Calculated properties

According to Boltzmann equation in r2SCAN, Cu2SiTe2S (Cmc2_1, orthorhombic) has a relative coherence contribution to the lattice thermal conductivity at 300 K (r2SCAN) of 1.81 %, a r2SCAN Boltzmann-transport lattice thermal conductivity anisotropy (highest/lowest direction) at 300 K of 1.09, a smallest eigenvalue of the κ_L tensor at 300 K (r2SCAN-BTE) of 4.22 W/mK, a mean relative phonon linewidth at 300 K (r2SCAN) of 2.1 % and an orientation-averaged phonon thermal conductivity at 300 K from r²SCAN Boltzmann transport calculations of 4.38 W/mK. According to phonons alone in r2SCAN, at 300 K, Y2Rh3Sn5 (Cmc21) has an electronic mean free path ℓ at T = 300 K calculated with r²SCAN of 5.8 nm.